Simulation summary

FrTiSe2 (C2/c) was studied in r²SCAN+rVV10, where its c-axis hole effective mass equals 2.4 m0. Within r2SCAN meta-GGA, BaPdNp2S4 (Cmcm) is found to have a hole effective mass along a of 0.93 m0, a m_h* (∥ b) of 1.3 m0 and a c-axis hole effective mass of 11 m0.